DFT results

1. Cu$_5$Ga$_3$ (Cmcm, No. 63): r2SCAN meta-GGA copper 3d density of states at the Fermi energy per eV per copper atom 0.064, gallium 4s density of states at the Fermi energy per eV per gallium atom 0.073, gallium 4p density of states at the Fermi energy per eV per gallium atom 0.24
2. LiGeCl$_3$ (R3m, No. 160): r²SCAN+rVV10 shifted to the HSE06 gap direct absorption onset at α = 1 μm⁻¹ 5.33 eV, computed absorption onset relative to the band gap 0.07 eV, direct absorption onset at α = 10 μm⁻¹ 5.37 eV, absorption coefficient at 589 nm from direct transitions 0.00 per μm, ideal solar cell efficiency for a 0.5 μm thick absorber with direct absorption only 0.0 %